Calculations on Ba2ScSbO6 (Fm-3m) with PBE yield an E_f of -2.65 eV per atom. With r2SCAN, we obtain for orthorhombic BeTi2O2(AsO4)2 (Fdd2, no. 43) a magnetic moment of 0.00 μB/atom. Calculations on triclinic Hg2B2O5 (P-1, no. 2) with r2SCAN yield a magnetic moment of 0.00 μB/atom. Calculations on Na2PtBe (P63/mmc) with r2SCAN+rVV10 yield a theoretical band gap of 0.00 eV. Calculations on Na2Ba2V3F12 (R3) with r2SCAN+U yield a calculated density of 3.86 g/cm^3. Calculations on triclinic Na4Fe5O10 (P-1, no. 2) with r2SCAN+U (remark: the magnetic order is undecided) yield a largest atom-resolved magnetic moment of 3.96 μB, a saturation magnetization of 0.22 T and an energy of the lowest non-ferromagnetic order relative to the ferromagnetic state of -3.2 meV per magnetic atom. With r2SCAN, we obtain for monoclinic CaBe2F6 (P2, no. 3) an E_f of -3.70 eV per atom. Measurements on Mn3(BO3)2 (Pnnm) find a density of 3.98 g/cm³ (jimboite, measured specific gravity). With HSE06, we obtain for jimboite (Mn3(BO3)2) a theoretical direct band gap of 4.26 eV and a calculated density of 4.08 g/cm^3.